Calculated properties

- Ni$_2$PdSn (Fm$\bar{3}$m): GGA-PBE formation enthalpy -0.21 eV per atom
- CdZn$_5$S$_3$Se$_3$ (Cm): DFT-LDA formation enthalpy -0.72 eV per atom
- AlSb$_2$PTe$_5$ (P$\bar{3}$m1), P-3m1 order with 33% unlike pairs: MACE-MPA-0 (machine-learned potential) (remark: doubtful: it includes the strain energy of another functional's geometry) formation enthalpy -0.06 eV per atom
- GeSnSi$_4$N$_8$ (P1): SevenNet-l3i5 (machine-learned potential) formation enthalpy -0.58 eV per atom
- GaBP$_2$ (P$\bar{4}$m2): GGA-PBEsol formation enthalpy -0.20 eV per atom
- In2GaAl4P7 (Imm2): LAK (remark: doubtful: it includes the strain energy of another functional's geometry) formation enthalpy -0.63 eV per atom
- AuSn$_8$Sb (C222): BLYP (remark: doubtful: it relaxed to a cell whose proportions differ from the given one's by over 8%) formation enthalpy 0.14 eV per atom
- Ga$_4$PAs$_2$Sb (Pm): GGA-PBEsol formation enthalpy -0.23 eV per atom
- Pb$_2$SnTiO$_6$ (P4mm): r²SCAN (remark: doubtful: it includes the strain energy of another functional's geometry) formation enthalpy -2.12 eV per atom
- Ga$_5$AlSb$_6$ (Cm): GGA-PBE formation enthalpy -0.17 eV per atom
- rock-salt WN: DFT-LDA formation enthalpy -0.09 eV per atom [experiment: WN (δ, WC-type, P-6m2): formation enthalpy -24.5 kJ/mol (298 K)]
- HfWZr$_2$Si$_4$ (Pm): GGA-PBEsol formation enthalpy -0.70 eV per atom
- Si5Ge2Sn3 (R3m): r²SCAN (remark: doubtful: it includes the strain energy of another functional's geometry) formation enthalpy 0.16 eV per atom
- IrPdSi$_2$ (Pmn2$_1$): SevenNet-0 (machine-learned potential) (remark: doubtful: it relaxed to a cell whose proportions differ from the given one's by over 8%) formation enthalpy -0.64 eV per atom
- Cs$_4$Sn$_3$S$_3$ (Fmm2): optB88-vdW (remark: doubtful: it includes the strain energy of another functional's geometry) formation enthalpy -0.74 eV per atom
- InSc$_5$N$_5$Sb (P3m1): optB88-vdW formation enthalpy -1.56 eV per atom
- BeCd$_4$Zn$_3$O$_8$ (Pm): r2SCAN+D4 (remark: doubtful: it includes the strain energy of another functional's geometry) formation enthalpy -1.50 eV per atom
- NbS$_2$, 2D form: GGA-PBE formation enthalpy -1.06 eV per atom
- Ag$_6$ZnIn (P4/mmm): rSCAN (remark: doubtful: it includes the strain energy of another functional's geometry) formation enthalpy -0.02 eV per atom
- Mg$_2$Zn$_2$S$_3$Se (P3m1): GGA-PBEsol formation enthalpy -1.07 eV per atom
- BaPtSn (P$\bar{6}$m2): LAK (remark: doubtful: it includes the strain energy of another functional's geometry) formation enthalpy -0.79 eV per atom
- RuCo$_6$Ni (Pm): PET-OMat-S (machine-learned potential) formation enthalpy 0.08 eV per atom
- SnCO$_4$ (C2/m): SevenNet-0 (machine-learned potential) formation enthalpy -1.13 eV per atom
- HfSnS$_4$ (Cm): AM05 (remark: doubtful: it includes the strain energy of another functional's geometry) formation enthalpy -0.77 eV per atom
- La$_2$ScAlO$_6$ (P4/mbm): SevenNet-0 (machine-learned potential) formation enthalpy -3.43 eV per atom
- Fe$_3$NiAs$_4$ (Pm): GGA-PBEsol formation enthalpy -0.31 eV per atom
- Ge$_2$BiIn$_3$Te$_8$ (Pm): r²SCAN formation enthalpy -0.08 eV per atom
- GaAlAsSb (R3m): PET-OMAD-S (machine-learned potential) formation enthalpy -0.19 eV per atom
- BiAs (P6$_3$/mmc): r2SCAN+D3(BJ) (remark: doubtful: it includes the strain energy of another functional's geometry) formation enthalpy 0.10 eV per atom
- Ta$_3$Ti$_2$C$_5$ (C2/m): GGA-PBEsol formation enthalpy -0.84 eV per atom
- SnPb$_3$SSe$_2$Te (Fmmm): PET-OMat-S (machine-learned potential) formation enthalpy -0.47 eV per atom
- LaBiGa$_2$O$_6$ (I$\bar{4}$2m): r²SCAN formation enthalpy -2.27 eV per atom